LaPt$_{2}$Zn$_{2}$ in P4/mmm, #123
functional: DFT (PBEsol)
near-Fermi-level density of states (DOS, window half-width ≈ 0.2 eV): 0.482 states/eV per atom

YLuFe$_{2}$CGe$_{2}$ in Cm, #8
functional: r2SCAN meta-GGA
near-Fermi-level density of states (DOS, window half-width ≈ 0.2 eV): 0.494 states/eV per atom

La$_{2}$Pd$_{2}$Au$_{3}$ in C2/m, #12, +0.75% biaxial strain parallel to (010)
functional: DFT (PBEsol)
near-Fermi-level density of states (DOS, window half-width ≈ 0.2 eV): 0.444 states/eV per atom
E(ε) − E(0): 0.714 meV per atom
half-trace of the in-plane stress tensor (compression negative): 0.730 GPa

RuCu$_{3}$Al$_{5}$ in I-4m2, #119
functional: r²SCAN+rVV10
near-Fermi-level density of states (DOS, window half-width ≈ 0.2 eV): 0.443 states/eV per atom